First-principles data

With r2SCAN, we obtain for a near-interface V_O–H complex for SiO2 on polar-face 4H-SiC (a-SiO2, 5.0 Å from interface 1 with the Si-terminated (0001) face of 4H-SiC) (remark: one site in one model; one charge is only metastable; the same calculation in HSE06 missed its lab check) a transition level above valence band of 4H-SiC (0/-1) of 2.78 eV.